[ωB97M-V//ωB97X-D3(BJ)] gaseous PtCl⁺, triplet, cation of: platinum monochloride (remark: the singlet is spin-contaminated, so the true gap is probably about twice this): singlet–triplet electronic energy gap (E_S − E_T) = 0.15 eV
[r²SCAN+rVV10] pseudomorphic Fe on Os(0001) (remark: this method missed its lab check on wetting): energy per atom to add ML 1, referenced to strain-free bulk metal (negative if wetting) = -0.01 eV, energy per atom to add ML 2, referenced to strain-free bulk metal = -0.06 eV, energy per atom to add ML 3, referenced to strain-free bulk metal = 0.16 eV, surface energy change Δγ at 1 ML, with the film metal referenced to its bulk = -0.02 J m-2, per-atom atomization energy of the first adsorbed monolayer, to free atoms and the bare substrate = 4.89 eV, ΔE_bury per atom (first ML beneath one substrate layer) = 0.34 eV
[ωB97M-V/SMD//B3LYP-D4] aqueous-phase scission of the indium–oxygen bond in In(OH)₂(H₂O)-OIn(OH)₂(H₂O) (a molecular model for In₂O₃) by HF, microsolvated by 3 extra waters, 1 mol/L etchant, metal binds the entering ligand first (remark: this method missed its lab check; includes the metal's uptake of water; the metal may hold too few waters; forms with a further bridge, which can be much lower, were left out): complexation free energy at 25 °C (reactant complex minus separated reactants) = -63.5 kJ mol⁻¹, G_rel of the 1st TS (forming In–F bond, 25 °C, zero at separated reactants) = -27.6 kJ mol⁻¹, relative Gibbs energy ΔG of the intermediate (bond uncleaved, incoming non-water group bound to the metal, 25 °C, separated reactants as zero) = -87.0 kJ mol⁻¹, G(TS2) − G(separated reactants) for the In–O bond-breaking step at 25 °C = -28.9 kJ mol⁻¹, Gibbs free energy of the product complex relative to the separated reactants at 25 °C = -39.8 kJ mol⁻¹
[r2SCAN] amorphous-phase Ga₂O₃, 108 O atoms, non-defective cell, melt-quench realization 3 (remark: not checked against measurements; a learned potential made the glass): initial-state O 1s XPS shift (std. dev. over atoms) = 0.35 eV, lowest O 1s core-electron binding energy (CEBE) shift from the site average in the initial-state picture = -0.97 eV, highest initial-state O 1s binding energy minus the mean for the same atoms = 0.91 eV
[RPBE//r²SCAN+rVV10] otherwise adsorbate-free Al₀.₂₅Ga₀.₇₅N(101̄0) surface, reaction Mg(C5H5)2(g) + NH2* → NH(MgC5H5)* + C5H6(g) (exchange with a surface group; the two bonds swap partners) at a surface Ga atom, H on an adjacent N, 1.29 nm² surface cell (remark: not checked against measurements; a higher saddle may lie on the way; one random arrangement of the alloy; the saddle covers only a later part of the step): overall energy barrier including desorption (largest rise from any state to a later one) = 1.59 eV
[r²SCAN with HSE06 band edges] zincblende GaAs, silicon dopant on an arsenic site (Si_As) (remark: this method missed its lab check): maximum stable charge state = 0.00 e, minimum stable charge q_min = -1 e
[harmonic transition-state theory on RPBE//rev-vdW-DF2] reaction HMe-amd* → Me-amd* + H* on Ir(111), HMe-amd: N,N'-dimethylacetamidine, Me-amd: N,N'-dimethylacetamidinate: log10 k_f(200 °C) in s⁻¹ = 11.4, log10 k_f(300 °C) in s⁻¹ = 11.9, log10 k_f(400 °C) in s⁻¹ = 12.3, log10 of the reverse rate constant in s⁻¹ at 300 °C, per site at unit coverages = 5.3, log10 of the reactive sticking coefficient at 300 °C = -6.1
[ωB97X-D3(BJ)] gaseous Si(iPr)Cl3⁺, doublet, cation of: trichloro(isopropyl)silane: r(Si-C) (center to ligand) = 2.168 angstrom, r(Si-Cl) (center to ligand) = 1.983 angstrom, min ∠C-Si-Cl = 102 °, largest angle subtended at Si by C and Cl = 104 °, smallest Cl–Si–Cl bond angle = 114 °, maximum Cl–Si–Cl valence angle = 115 °
[RPBE+D4] interstitial B at the coincidence interface of NiAl(110) with two sheets of graphene, 1 solute atom/1.04 nm², supercell matching 9:20 surface cells, rotation θ = 30°, ε(graphene) = 0.8%, -1.2% (remark: not checked against measurements; an idealized interface, with no sites tried inside the graphene): E_seg at the most stable site, relative to a bulk NiAl interstitial site (negative = bound) = -1.94 eV
[r2SCAN] c-BN, oxygen–carbon complex (O_N–C_N), charge 0, atom: B with 1 C at 1.52 Å, 2 N at 1.54 Å and 1 O at 1.74 Å, 1.5 Å from the defect: B Bader charge q (ground state) = 2.11 e, Bader charge difference Δq of B (defective minus pristine crystal) = -0.08 e
[HSE06] beta-Si₃N₄ [No. 176], carbon–boron complex (C_Si–B_Si), charge 0, spin 1/2, about C1 symmetry, nucleus: N with 3 Si at 1.73 Å, 2.8 Å from the atom with the most spin: principal component of A(¹⁴N) with the smallest absolute value = 0.20 MHz, ¹⁴N A-tensor eigenvalue of intermediate magnitude = 0.23 MHz, A(¹⁴N) principal value (largest in magnitude) = 3.54 MHz, part of the ¹⁴N hyperfine constant a_iso due to core-electron spin polarization = -0.89 MHz
[RPBE on rescaled rev-vdW-DF2 geometries] Ni in place of one Si atom 1.9 Å below the Si-terminated PtSi(011) surface, axes b < a < c (remark: the same calculation in rev-vdW-DF2 missed its lab check on pure metals; metastable, as a structure with a displaced host atom lies lower): energy change on replacing one Si with Ni (solid Si and ferromagnetic solid Ni reservoirs) = 0.96 eV, impurity segregation energy, E(this site) − E(same site type 5.1 Å deep) = 0.05 eV
[r²SCAN+rVV10//rev-vdW-DF2] elementary step RhH(PF₃)₂* + * → RhH(PF₃)* + PF₃* on Rh(111) (remark: the same calculation in rev-vdW-DF2 missed its lab check; a bond is so stretched that an adsorbate may be little more than its pieces; a ligand is bound by another atom than usual; the slab's lower magnetic state isn't used): barrier height from the adsorbed reactant to the transition state = 0.15 eV
[LDA on r²SCAN+rVV10 geometries] unsupported 6-cation-layer (001) slab cleaved from ferroelectric o-ZrO₂ (Pca21), c as polar axis, both surfaces NH-substituted (1 NH for 1 O per 27 Å² on each), P+ and P− faces as cut (remark: not checked against measurements; the film left that phase as it relaxed, and what it became depends on the search; sensitive to the arrangement of H): vacuum level of the positively polarized surface relative to the negatively polarized surface = 0.00 eV
[LDA] w-Al₀.₇₅Sc₀.₂₅N:(Zn,O) with Zn substituting 4.17% of cations and O substituting 4.17% of anions, zero stress, single Al₃₄Sc₁₂Zn₂N₄₆O₂ SQS, monodomain state (remark: not checked against measurements): stiffness matrix element C11 = 316 GPa, stiffness matrix element C12 = 151 GPa, stiffness matrix element C13 = 134 GPa, stiffness matrix element C33 = 230 GPa, stiffness matrix element C44 = 98 GPa
[PBEsol] perovskite-type SrTiO₃ incorporating 2 H in the interstices and 1 vacancy on the Sr sublattice per 8 formula units, most stable configuration found, stress-free, Pm symmetry, pseudocubic setting (a ≤ b ≤ c) (remark: not checked against measurements; the cell is polar, so this may be a frozen ferroelectric's response; omits the quantum motion that keeps real SrTiO3 non-polar; includes local shifts around the defects): P_ion (formal charges) = 20.9 μC/cm2